Simulation summary

Ti$_{5}$Al$_{11}$ (P4mm) | HSEsol | calculated bandgap 0.00 eV
Cr3S4 (R-3), at 2 GPa | DFT (LDA) | calculated bandgap 0.00 eV
BaCaPb4 (Pnma), +4.5% biaxial strain in the (010) plane, other dimensions held | DFT-r2SCAN | calculated bandgap 0.00 eV
In$_{2}$Si$_{2}$P$_{3}$Br$_{3}$, sheet | mTASK | calculated bandgap 2.74 eV
Nb$_{6}$AlPb (Pm$\bar{3}$) | HSE03 | calculated bandgap 0.00 eV
As3Al2N3P2 (Cm), on the lattice of In3Al2N3P2 | DFT-r2SCAN (remark: doubtful: the gap is so narrow that the bands may be crossed or inverted) | calculated bandgap 0.02 eV
Bi$_{2}$STeH$_{2}$ (P$\bar{3}$m1) | MS1 | calculated bandgap 0.00 eV
PdZrF$_{6}$ (I4/m), on the lattice of CuZrF6 | DFT-PBEsol | calculated bandgap 0.00 eV
Ti$_{5}$In$_{4}$Ga (P4/mmm) | optB86b-vdW | calculated bandgap 0.00 eV
SmYCo (Immm) | PBEsol+DMFT (remark: 4f levels left out) | calculated bandgap 0.00 eV
Ag$_{4}$In$_{3}$Sn$_{2}$Sb (P3m1) | MS0 | calculated bandgap 0.00 eV
bismuth oxyselenide (Bi$_{2}$O$_{2}$Se) (I4/mmm), -1.5% uniaxial strain along [100] | OFR2 | calculated bandgap 0.53 eV
CaInCl6 (Fm-3m) | SCAN+rVV10 | calculated bandgap 0.00 eV
Hf$_{3}$Rh$_{2}$CoAl$_{3}$ (P$\bar{6}$2m) | optB88-vdW | calculated bandgap 0.00 eV
SrCa2Cr3Ni3P6 (F222), at 9 GPa | M06-SX | calculated bandgap 0.00 eV
CsHI$_{2}$ (I4/mcm), -1.5% uniaxial strain along [100], other dimensions held | DFT-HSE06 | calculated bandgap 4.74 eV
Zr$_{4}$Pt$_{2}$NiPd (P1), P1 order with 67% unlike pairs | DFT-HSE06 | calculated bandgap 0.00 eV
ScCsSe$_{2}$O$_{8}$ (P$\bar{3}$m1), on the lattice of ScTlSe2O8 | MS2 | calculated bandgap 4.28 eV
Hg8SeS3Te4 (C2) | LAK | calculated bandgap 0.00 eV
AlAsO4 (C2221), on the lattice of GaAsO4 | DFT-PBEsol | calculated bandgap 3.97 eV
RuAsSe (P21), +3% biaxial strain in the (001) plane | GLLB-SC | calculated bandgap 1.34 eV
Ir$_{4}$Rh$_{5}$Ni (P4/mmm), -1% uniaxial strain along [001] | DFT-PBEsol | calculated bandgap 0.00 eV
Rb$_{2}$CoF$_{6}$ (Fm$\bar{3}$m), on the lattice of Cs2CoF6 | DFT-r2SCAN | calculated bandgap 0.95 eV
VTl$_{2}$F$_{4}$ (I4/mmm), -3% biaxial strain in the (110) plane | DFT-r2SCAN (remark: doubtful: the gap is so narrow that the bands may be crossed or inverted) | calculated bandgap 0.05 eV